First-principles data

Compound & Case & Functional & Remark & Result \\
\hline
amorphous indium gallium zinc oxide with an atomic ratio of In:Ga:Zn = 3:2:1 & O atom (bonded to 1 In, 1 Ga and 2 Zn; 3.67 Å from the defect) at interstitial H (charge +1; as a hydroxyl; nearest metals Ga at 2.2 Å, Ga at 2.4 Å, Zn at 2.5 Å, In at 3.0 Å and In at 3.0 Å) & LAK on r2SCAN geometries & such values missed their lab check; a learned potential made the glass; the sign means little, as η is near 1 & NQCC C_Q for ¹⁷O 2.00 MHz \\
amorphous indium gallium zinc oxide with an atomic ratio of In:Ga:Zn = 2:1:1 & O atom (bonded to 1 In, 1 Ga and 2 Zn at 1.85 to 2.18 Å), defect-free, quenched sample 8 & HSE06 on r2SCAN geometries & such values missed their lab check; a learned potential made the glass; the sign means little, as η is near 1 & NQCC C_Q for ¹⁷O 4.00 MHz \\
In-Zn-O in the amorphous phase (In:Zn at. ratio 1:2) & O atom (bonded to 1 In and 3 Zn; 2.95 Å from the defect) at an O vacancy (charge +2; the missing O was bonded to 1 In and 3 Zn; nearest metals Zn at 1.8 Å, In at 2.5 Å, Zn at 2.5 Å, Zn at 2.6 Å and In at 3.3 Å) & r²SCAN & such values missed their lab check; a learned potential made the glass; includes a lasting rearrangement of the glass; the sign means little, as η is near 1 & NQCC C_Q for ¹⁷O -1.97 MHz; electric-field-gradient (EFG) asymmetry η 0.93 \\
In-Ga-O in the amorphous phase (In:Ga at. ratio 1:2) & O atom (bonded to 3 In and 1 Ga; 3.73 Å from the defect) at an O vacancy (charge +2; the missing O was bonded to 2 In and 2 Ga; nearest metals In at 2.0 Å, Ga at 2.3 Å, Ga at 2.4 Å, In at 2.5 Å and In at 3.5 Å) & r²SCAN & such values missed their lab check; a learned potential made the glass; the sign means little, as η is near 1 & NQCC C_Q for ¹⁷O -2.04 MHz; electric-field-gradient (EFG) asymmetry η 0.99 \\
amorphous In-Zn oxide (In:Zn = 2:1) & O atom (bonded to 2 In and 1 Zn; 3.54 Å from the defect) at interstitial H (charge -1; as a hydroxyl; nearest metals Zn at 2.4 Å, In at 2.8 Å, In at 2.9 Å, In at 3.0 Å and In at 3.1 Å) & LAK on r2SCAN geometries & such values missed their lab check; a learned potential made the glass; metals trap two of the electrons, and in HSE06 such forms are almost never as stable as charge +1 & NQCC C_Q for ¹⁷O -3.07 MHz \\
amorphous In2O3 & O atom (bonded to 4 In at 2.13 to 2.41 Å), defect-free, quenched sample 6 & HSE06 on r2SCAN geometries & such values missed their lab check; a learned potential made the glass & NQCC C_Q for ¹⁷O 2.76 MHz \\
In-Ga-O in the amorphous phase (In:Ga at. ratio 2:1) & O atom (bonded to 3 In and 1 Ga at 1.89 to 2.36 Å), defect-free, quenched sample 8 & HSE06 on r2SCAN geometries & such values missed their lab check; a learned potential made the glass & NQCC C_Q for ¹⁷O -2.49 MHz \\
In-Ga-O in the amorphous phase (In:Ga at. ratio 1:1) & O atom (bonded to 3 In at 2.07 to 2.11 Å), defect-free, quenched sample 7 & HSE06 on r2SCAN geometries & such values missed their lab check; a learned potential made the glass & NQCC C_Q for ¹⁷O 4.49 MHz \\
low-density amorphous InGaZnO4 (5.24 g/cm³) & O atom (bonded to 1 In and 2 Zn; to 2 In and 1 Zn without the defect; 2.63 Å from the defect) at an O vacancy with one H 2.3 Å away (charge +1; as H on metal; the missing O was bonded to 1 In, 1 Ga and 1 Zn; the metals nearest to the vacant site are In at 2.1 Å, Zn at 2.4 Å, Ga at 3.3 Å, In at 3.5 Å and Zn at 3.7 Å) & r²SCAN & such values missed their lab check; a learned potential made the glass; includes a lasting rearrangement of the glass; the sign means little, as η is near 1 & NQCC C_Q for ¹⁷O 4.19 MHz; electric-field-gradient (EFG) asymmetry η 0.99 \\
amorphous Ga-Zn oxide (Ga:Zn = 2:1) & O atom (bonded to 2 Ga and 2 Zn at 1.96 to 2.09 Å), defect-free, quenched sample 4 & r²SCAN & such values missed their lab check; a learned potential made the glass & NQCC C_Q for ¹⁷O 1.95 MHz; electric-field-gradient (EFG) asymmetry η 0.22 \\
Ga-Zn-O in the amorphous phase (Ga:Zn at. ratio 1:5) & O atom (bonded to 1 Ga and 3 Zn; 2.82 Å from the defect) at an O vacancy (charge 0; the missing O was bonded to 4 Zn; nearest metals Zn at 1.6 Å, Zn at 1.7 Å, Zn at 1.7 Å, Zn at 2.0 Å and Zn at 3.1 Å) & LAK on r2SCAN geometries & such values missed their lab check; a learned potential made the glass; the sign means little, as η is near 1 & NQCC C_Q for ¹⁷O 4.26 MHz \\
In-Ga-O in the amorphous phase (In:Ga at. ratio 1:5) & O atom (bonded to 3 Ga at 1.86 to 2.13 Å), defect-free, quenched sample 3 & HSE06 on r2SCAN geometries & such values missed their lab check; a learned potential made the glass & NQCC C_Q for ¹⁷O 5.89 MHz \\